Calculated properties

| Compound | Method | Remark | Result |
|---|---|---|---|
| cubic NdSe(100) on a cubic Si(100) substrate | r2SCAN+rVV10 | - | shortest interfacial contact distance 2.88 Å; interfacial dipole -2.48 eV |
| hexagonal C(0001) on a hexagonal CdS(0001)A substrate | r2SCAN+rVV10 | this method failed a lab check: work of separation | ideal work of separation 0.36 J/m^2 |
| hexagonal NiSb(0001) on a tetragonal TlInTe2(211) substrate | r2SCAN+rVV10 | - | shortest interfacial contact distance 2.44 Å; interfacial dipole 0.29 eV |
| amorphous Al2O3/crystalline NbW interface | DFT-r2SCAN | a learned potential made the glass | Φm,vac (separated metal slab) 4.607 eV; unrelaxed W_sep 2.753 J/m^2 |
| P42/n Zr3Si(110) on R-3c Ti2O3(01-12) | r2SCAN+rVV10 | - | ideal work of separation 2.77 J/m^2; shortest interfacial contact distance 2.18 Å; contact potential difference Φ(film) − Φ(substrate) 0.84 eV |
| KTaO3/NaTaO3 heterojunction, (001) orientation, at the in-plane lattice constant of SrTiO3 | a dielectric-dependent hybrid+SOC | - | valence band lineup (first layer measured from the second layer) 0.120 eV; theoretical energy gap of the first layer 3.854 eV; theoretical energy gap of the second layer 4.452 eV |
| I4/mmm TiAl3(112) on I4/mmm CaO2(001) | r2SCAN+rVV10 | this method failed a lab check: work of separation | ideal work of separation 7.96 J/m^2 |
| Rh(001) on HfO2(110) (polar orthorhombic hafnia structure) | r2SCAN+rVV10 | this method failed a lab check: a work of adhesion's change between two substrates | ideal work of separation 1.83 J/m^2; W_adh (upper limit 2 × metal surface energy) 1.83 J/m^2; Young–Dupré contact angle 114 deg |
| amorphous Ta2Zr2O9–InAlAs2 interface | r2SCAN with hybrid band edges | a learned potential made the glass; this method failed its lab check | conduction band offset (barrier for electrons) 1.15 eV; valence band offset (barrier for holes) 3.04 eV |
| rutile RuO2(101) on a hexagonal CaIn2P2(0001) substrate | r2SCAN+rVV10 | this method failed a lab check: work of separation | ideal work of separation 1.86 J/m^2 |
| hexagonal C(0001) on a rhombohedral CaPtF6(01-12) substrate | r2SCAN+rVV10 | - | shortest interfacial contact distance 2.76 Å; interfacial dipole -0.72 eV |
| HfPt3/SiGe(100) | r2SCAN with HSE06 band edges | this method failed its lab check | n-type Schottky barrier 0.76 eV; p-type Schottky barrier 0.27 eV |
| β-Ba2TiO4(001) on a rhombohedral NaHoS2(10-14) substrate | r2SCAN+rVV10 | - | ideal work of separation 1.00 J/m^2; shortest interfacial contact distance 2.23 Å; interfacial dipole -2.06 eV |
| hexagonal Zn(0001) on a hexagonal Na3Sb(0001) substrate | r2SCAN+rVV10 | this method failed a lab check: work of separation | ideal work of separation 0.64 J/m^2 |
| Ni(111)/AlN(11−20) (wurtzite type) | r2SCAN+rVV10 with HSE06 band edges | - | n-type Schottky barrier 3.05 eV |
| Cu(001)/MgSiN2(100) (β-NaFeO2 type) | r2SCAN+rVV10 | this method failed its lab check | ideal work of separation 1.96 J/m^2; W_adh (upper limit 2 × metal surface energy) 1.96 J/m^2; Young–Dupré contact angle 92 deg |